aluminium nitride (AlN), B–Y complex (BAl–YAl), charge +1, spin 1/2, about Cs symmetry, nucleus: N with 1 B at 1.46 Å, 2 Al at 1.91 to 1.92 Å and 1 Y at 2.22 Å, 3.31 Å from the atom with the most spin | PBEsol on HSE06 geometries | a_iso(¹⁴N): 0.63 MHz | dipolar hyperfine coupling T of ¹⁴N (A∥ = A_iso + 2T): 1.43 MHz | ¹⁴N nuclear quadrupole coupling constant: 0.93 MHz | spin-up minus spin-down electron count in the atom's Voronoi cell: 0.026 electrons
h-boron nitride (space group P63/mmc), substitutional Be on the B site (BeB), at the measured lattice, charge 0, spin 1/2, about C2v symmetry, nucleus: N with 2 B at 1.41 Å and 1 Be at 1.54 Å, 2.69 Å from the atom with the most spin, mean of 2 alike | hybrid DFT (HSE06) | a_iso(¹⁴N): 1.68 MHz | dipolar hyperfine coupling T of ¹⁴N (A∥ = A_iso + 2T): 2.71 MHz | ¹⁴N nuclear quadrupole coupling constant: -2.25 MHz | nuclear quadrupole coupling asymmetry η: 0.52 | spin-up minus spin-down electron count in the atom's Voronoi cell: 0.054 electrons | PAW-sphere s spin population of the atom: 0.001 electrons
wurtzite GaN (space group P63mc), interstitial Pt, charge +1, spin 1/2, about C1 symmetry, nucleus: N with 3 Ga at 1.90 to 2.10 Å and 1 Pt at 1.95 Å, 1.95 Å from the atom with the most spin | hybrid DFT (HSE06) | a_iso(¹⁴N): 13.3 MHz | dipolar hyperfine coupling T of ¹⁴N (A∥ = A_iso + 2T): 16.3 MHz | ¹⁴N nuclear quadrupole coupling constant: -1.59 MHz | nuclear quadrupole coupling asymmetry η: 0.73 | spin-up minus spin-down electron count in the atom's Voronoi cell: 0.318 electrons | PAW-sphere s spin population of the atom: 0.009 electrons